Simulation summary

Q: What does r²SCAN+D3 give for NaSb3F10 in Cm?
A: The formation energy is -2.54 eV/atom.

Task: estimate the DFT-r2SCAN result for Mg2SbN3 in Aem2.
Answer: formation energy -0.46 eV/atom